Calculations on BaCa2Mo2O12Sr3 (P-4m2) with DFT (PBE) (remark: doubtful) yield a mean electron mass of 0.89 electron masses.